First-principles data

regular Al-O bond near the interface of Al2O3 on 4H-SiC(0001), 1.3 Å into the amorphous Al2O3 from interface 1, the Si face, (0001), of 4H-SiC against Al2O3, total charge 0, reaction: Al-O + H2O → Al-OH + H-O by RPBE (remark: one path at one site in one model; an end point may not be fully relaxed; not checked against measurements) => energy change from the isolated neutral site and gaseous H2O to the initial state 0.57 eV, final-state energy on the reaction path, measured from the unreacted neutral site and isolated H2O 1.37 eV
regular Si–O bond near the nitrided SiO2/Si(001) interface, 0.9 Å into the amorphous SiO2 from interface 1, total charge 0, reaction: among the atoms of Si-O + H2O, a step that breaks O-H and forms Si-O and O-H by HISS (remark: one path at one site in one model; the reactants have a lower arrangement; not checked against measurements) => energy change from the isolated neutral site and gaseous H2O to the initial state -0.10 eV
an O vacancy near the interface of SiO2 on Ge(001), 0.5 Å into the amorphous SiO2 from interface 1, total charge 0, reaction: Si-Ge + H2O → Si-OH + H-Ge by DFT (r2SCAN) (remark: one path at one site in one model; may include a change elsewhere in the stack; not checked against measurements) => energy change from the isolated neutral site and gaseous H2O to the initial state -0.42 eV, final-state energy on the reaction path, measured from the unreacted neutral site and isolated H2O -0.72 eV